Crystal & Space group & Case & Functional & Transverse speed of sound in a polycrystal [km/s] & Elastic Debye temperature [K] \\
\hline
Fe6CGe2 & P-62m & - & r2SCAN & 3.056 & 456.7 \\
trigonal In₆N₃PAs₂ & #156 & ordered, space group P3m1, 17% unlike pairs & PET-MAD-S 1.6 (machine-learned potential) & 2.359 & 285.4 \\
orthorhombic MnFeCoNi₅ & #38 & - & r2SCAN & 3.166 & 472.9 \\
monoclinic Sr₂ZrIrO₆ & #12 & - & r2SCAN & 2.684 & 382.6 \\
tetragonal SrCaFeGeO₆ & #129 & - & PET-OMat-S (machine-learned potential) & 4.271 & 623.2 \\
triclinic MnGa₂S₂Se₂ & #1 & - & PBEsol & 2.213 & 259.6 \\
Mg2AgGaSeO3 & Cm & - & r2SCAN & 2.334 & 318.1 \\
C4H4Cl2HgN2 & C2/c & - & r²SCAN+D3(BJ) & 1.214 & 173.3 \\
orthorhombic Cu₂MnZrS₄ & #42 & - & PBEsol & 1.657 & 208.6 \\
RbHSe & P21/m & - & PBEsol & 1.042 & 114.9 \\
orthorhombic PbSnS₃ & #63 & - & PBEsol & 2.033 & 238.3 \\
CdCr2VO6 & R3 & - & PBEsol & 3.546 & 545.6 \\